Computed values

When an O atom (neighbours In at 2.15 Å (which has 6 O), In at 2.22 Å (6 O), Zn at 2.26 Å (3 O), In at 2.45 Å (5 O), In at 2.46 Å (6 O); 2.69 Å from the defect) at an O vacancy holding one H (charge 0; as H on metal; the missing O was bonded to 1 In and 2 Zn; nearest metals Zn at 1.3 Å, Zn at 2.1 Å, In at 2.1 Å, Ga at 3.1 Å and Zn at 3.7 Å) in amorphous InGaZnO4 of low density (5.53 g/cm³) is calculated with DFT (r2SCAN) (remark: a learned potential made the glass; it may ionize in a larger cell; this form is never the stable one in HSE06), the site-projected s spin magnetisation (PAW sphere) is 0.015 electrons and the α minus β p-electron population in the atom's PAW sphere is 0.078 electrons.
When an O atom (neighbours Ga at 1.83 Å (which has 4 O), Ga at 1.88 Å (3 O), Zn at 2.09 Å (4 O); 2.89 Å from the defect) at an O vacancy (charge +1; the missing O was bonded to 3 Ga; nearest metals Ga at 1.6 Å, Ga at 2.3 Å, Ga at 2.5 Å, Ga at 2.9 Å and Ga at 3.3 Å) in amorphous GaZnO_x (Ga/Zn = 5/1) is calculated with DFT (r2SCAN) (remark: a learned potential made the glass; it may ionize in a larger cell; this form is never the stable one in HSE06), the site-projected s spin magnetisation (PAW sphere) is 0.007 electrons and the α minus β p-electron population in the atom's PAW sphere is 0.052 electrons.